{"formula": "PbHg2MgTeS3", "sg": "P1", "xc": "DFT (r2SCAN)", "remark": "doubtful", "hole conductivity effective mass (directional harmonic mean) [m0]": 1.175}
{"formula": "ScMnNiPt", "sg": "F-43m", "xc": "DFT (PBEsol)", "maximum atom-resolved spin moment [μ_B]": 3.818}